When Pb₂Sn₃Te₅ (#166) is calculated with r²SCAN, the volume is 33 A^3/atom. We ran r²SCAN on MnNiSi (#216) and found that its volume is 14 A^3/atom. When KV2O4 (Pmmn) is calculated with r²SCAN, the volume is 13 A^3/atom. When Pd₄Pt₃Cu₄ (#12) is calculated with r²SCAN, the volume is 14 A^3/atom. We ran r²SCAN on Nb2VC2 (R3m) and found that its volume is 12 A^3/atom. When LiCrTcO₄ (#51) is calculated with r2SCAN+U, the volume is 10 A^3/atom. We ran r²SCAN on PdInSn (F-43m) and found that its volume is 22 A^3/atom. We ran r2SCAN+rVV10 on TlCaI₃ (#63) and found that its volume is 39 A^3/atom.